Simulation summary

crystal & case & theory & remark & result \\
\hline
supported Mo_2 cluster on (2×1) Si(100) with a non-alternating OH/H termination (one of each per dimer, OH on one side of the row only) & lowest-energy configuration found, surface reaction allowed & PBEsol & the same calculation in r2SCAN+rVV10 missed its lab check; an atom lies within the surface; it reacts with the surface, and a lower structure may well be missing & energy per atom relative to the bulk metal 2.56 eV; binding energy per atom against free atoms (positive if bound) 4.56 eV \\
2-atom copper cluster adsorbed on the α-cristobalite SiO$_2$(101) surface bearing 2.4 trimethylsiloxy and 2.4 OH groups per nm² & lowest-lying isomer found, unreacted with the support & PBEsol & the same calculation in r2SCAN+rVV10 missed its lab check; may include a change of the surface itself; an atom lies within the surface & energy per atom relative to the bulk metal 2.10 eV; binding energy per atom against free atoms (positive if bound) 1.98 eV \\
rhodium cluster (n = 5) on a bare monoclinic-phase HfO$_2$($\bar{1}$11) substrate & lowest-lying isomer found, unreacted with the support & r2SCAN+rVV10 & this method missed its lab check & energy per atom relative to the bulk metal 1.90 eV; binding energy per atom against free atoms (positive if bound) 3.88 eV; energy to split into adsorbed clusters of 3 and 2 atoms 2.16 eV \\